Simulation summary

Calculations on an O atom (bonded to 2 In and 1 Ga; to 1 In, 1 Ga and 1 Zn without the defect; 3.64 Å from the defect) at interstitial H (charge -1; as a hydroxyl; nearest metals Zn at 2.5 Å, Ga at 2.7 Å, In at 2.9 Å, Ga at 3.3 Å and Ga at 3.6 Å) in a-InGaZnO4 (low density, 5.24 g/cc) with r2SCAN (remark: such values missed their lab check; a learned potential made the glass; metals trap two of the electrons, and in HSE06 such forms are almost never as stable as charge +1; includes a lasting rearrangement of the glass; the sign means little, as η is near 1) yield a NQCC C_Q for ¹⁷O of -3.96 MHz and an asymmetry parameter η of the electric field gradient tensor of 0.96.
Calculations on an O atom (bonded to 2 In and 2 Zn; 3.08 Å from the defect) at an O vacancy holding one H (charge -1; as H on metal; the missing O was bonded to 3 In and 1 Zn; nearest metals In at 1.9 Å, In at 2.2 Å, In at 2.2 Å, In at 2.4 Å and Zn at 2.9 Å) in amorphous In-Ga-Zn-O (In:Ga:Zn = 4:2:3) with HSE06 on r2SCAN geometries (remark: such values missed their lab check; a learned potential made the glass; it may ionize in a larger cell; metals trap two of the electrons, and in HSE06 such forms are almost never as stable as charge +1) yield a NQCC C_Q for ¹⁷O of 3.13 MHz.